Q: What does HSE give for TlVBr6 (C2/m) (remark: doubtful: it relaxed to a cell whose proportions differ from the given one's by over 8%)?
A: The atomic volume is 39.0 A^3/atom.

Task: estimate the GFN1-xTB (tight binding) result for ordered Sn$_{0.125}$Ge$_{0.875}$ (I$\bar{4}$2m).
Answer: atomic volume 19.3 A^3/atom

Q: What does N12-SX give for RuCrNb$_{2}$ (Fm$\bar{3}$m) (remark: doubtful)?
A: The average band velocity magnitude at E$_{F}$ is 5.695 10⁵ m/s.

Task: estimate the r²SCAN result for IrRu$_{5}$Ti$_{2}$ (Amm2).
Answer: D$_{calc}$ 11.71 g/cm3, mean nearest-neighbour distance 2.632 Å, cell length a 4.302 Å, b-axis length 5.460 Å, c 9.576 Å and Ti-site bond length averaged over the 12 nearest neighbours 2.707 Å

Q: What does r²SCAN give for In$_{4}$AsBi$_{3}$ (P$\bar{4}$3m)?
A: The cell length a is 6.594 Å, the D$_{calc}$ is 6.723 g/cm3 and the mean nearest-neighbour distance is 2.786 Å.

Task: estimate the HSE result for InHfS (P4/nmm).
Answer: near-Fermi-level density of states (DOS, window half-width ≈ 0.2 eV) 0.282 states/eV per atom

Q: What does HSE give for Mg2SO (Cmmm) (+1.8% shear strain between [010] and [100])?
A: The calculated min. direct gap is 3.332 eV.

Task: estimate the r²SCAN result for ordered Mg$_{0.25}$Hg$_{0.75}$Te (P3m1).
Answer: D$_{calc}$ 6.719 g/cm3, mean nearest-neighbour distance 2.830 Å, cell length a 4.629 Å, c 15.14 Å and Hg-site bond length averaged over the 4 nearest neighbours 2.845 Å